Computed values

Task: estimate the transition-state theory on optB88-vdW//r2SCAN+rVV10 result for the reaction CF3COOH → C2O2F3* + H* on a-Al2O3 slab with 7.2 surface OH per nm² (at a gas pressure of 10 Pa, in a 1.11 nm² simulation cell) (remark: r2SCAN+rVV10 missed its lab check on sticking probabilities; no saddle was found; one patch of a glass that a learned potential made; the product can fall back, so it assumes a further step that takes 1 s; the slab has a lower form).
Answer: log10 of the net rate per site in s⁻¹, ignoring competing reactions (150 °C) 4.3, log10 of the net rate per site in s⁻¹, ignoring competing reactions (250 °C) 1.3, log10 of the net rate per site in s⁻¹, ignoring competing reactions (350 °C) -1.2 and log10 of the net rate per site in s⁻¹, ignoring competing reactions (450 °C) -3.0

Q: What does transition-state theory on r2SCAN+rVV10 give for the reaction Ru(dmbd)(CO)3 → C9H9O3Ru* + H* (by C-H scission; Ru(dmbd)(CO)3 = tricarbonyl(2,3-dimethylbutadiene)ruthenium) at a full inhibitor layer of aniline (bound by aniline → C6H6N* + ½ H2; 1.9 per nm²) on clean (0001) surface of ruthenium (at a gas pressure of 10 Pa, in a 1.57 nm² simulation cell) (remark: not checked against measurements; an unconfirmed saddle; other bonds change too; with estimated vibrations)?
A: The log10 of the net rate per site in s⁻¹, ignoring competing reactions (150 °C) is 4.2, the log10 of the net rate per site in s⁻¹, ignoring competing reactions (250 °C) is 4.1 and the log10 of the net rate per site in s⁻¹, ignoring competing reactions (350 °C) is 4.1.

Task: estimate the transition-state theory on r2SCAN+rVV10 result for the reaction O-H* + Ru(dmpd)2 → O-Ru(dmpd)* + Hdmpd (Ru(dmpd)2 = bis(2,4-dimethylpentadienyl)ruthenium) on methylated amorphous SiO2 with 2.8 Si-CH3/nm² and 1.4 OH/nm² (model of SiOCH) (at a gas pressure of 10 Pa, in a 1.45 nm² simulation cell) (remark: this method missed its lab check on sticking probabilities; one patch of a glass that a learned potential made; the saddle may be that of another motion; the slab may have a lower form).
Answer: log10 of the net rate per site in s⁻¹, ignoring competing reactions (150 °C) -6.6, log10 of the net rate per site in s⁻¹, ignoring competing reactions (250 °C) -5.3, log10 of the net rate per site in s⁻¹, ignoring competing reactions (350 °C) -4.6 and log10 of the net rate per site in s⁻¹, ignoring competing reactions (450 °C) -4.0

Task: estimate the transition-state theory on r2SCAN+rVV10 result for the reaction N-H* + MoCl5 → N-MoCl4* + HCl at a full inhibitor layer of benzoic acid (bound by PhCOOH + NH2* → C7H5O2* + NH3; 4.3 per nm²), less one molecule per cell, on a-Si3N4 with 4.3 NH2/nm² and 4.3 NH/nm² (at a gas pressure of 10 Pa, in a 1.16 nm² simulation cell) (remark: not checked against measurements; its edge-sharing tetrahedra may be unusually reactive; one patch of a glass that a learned potential made; the slab has a lower form; with estimated vibrations).
Answer: log10 of the net rate per site in s⁻¹, ignoring competing reactions (250 °C) -15.4, log10 of the net rate per site in s⁻¹, ignoring competing reactions (400 °C) -12.4 and log10 of the net rate per site in s⁻¹, ignoring competing reactions (550 °C) -10.5

Q: What does transition-state theory on rev-vdW-DF2//r2SCAN+rVV10 give for the reaction Hf(OiPr)4 → Hf(OiPr)3* + OiPr* (Hf(OiPr)4 = tetraisopropoxohafnium) at a full inhibitor layer of acetylacetone (enol) (bound by Hacac → C5H7O2* + ½ H2; 2.7 per nm²) on bare W(110) (1.48 nm² cell, gas at 10 Pa) (remark: not checked against measurements; an unconfirmed saddle; the product can fall back, so it assumes a further step that takes 1 s; with estimated vibrations)?
A: The log10 of the net rate per site in s⁻¹, ignoring competing reactions (150 °C) is -34.2, the log10 of the net rate per site in s⁻¹, ignoring competing reactions (250 °C) is -31.2 and the log10 of the net rate per site in s⁻¹, ignoring competing reactions (350 °C) is -29.2.

Q: What does transition-state theory on optB88-vdW//r2SCAN+rVV10 give for the reaction C4H12NOSi* + H* → C4H13NOSi at a full inhibitor layer of bis(dimethylamino)dimethylsilane (bound by SiMe2(NMe2)2 + H* → SiC4H12N* + C2H7N; 1.7 per nm²) on a-HfO2 slab with 6.7 surface OH per nm² (lateral cell area: 1.19 nm²) (remark: r2SCAN+rVV10 missed its lab check on layers' densities and losses; one patch of a glass that a learned potential made)?
A: The log10 of the net rate per site in s⁻¹, ignoring competing reactions (150 °C) is -12.2, the log10 of the net rate per site in s⁻¹, ignoring competing reactions (250 °C) is -6.2, the log10 of the net rate per site in s⁻¹, ignoring competing reactions (350 °C) is -2.2 and the log10 of the net rate per site in s⁻¹, ignoring competing reactions (450 °C) is 0.7.